{"compound": "NH3 adsorbed on Ru(0001) precovered with 9.8 CH per nm²", "system": "1.02 nm² cell", "method": "rev-vdW-DF2", "Bader charge on the adsorbate (net) [e]": 0.15, "ΔΦ_ads [eV]": -0.50, "highest harmonic vibrational frequency of the adsorbate [cm^-1]": 3453}
{"compound": "Mo(CH3)Cl adsorbed on Mo(321)", "method": "rev-vdW-DF2", "Bader charge on the adsorbate (net) [e]": -0.77, "work function change upon adsorption at one adsorbate per 1.11 nm² [eV]": -0.15, "highest harmonic vibrational frequency of the adsorbate [cm^-1]": 2881}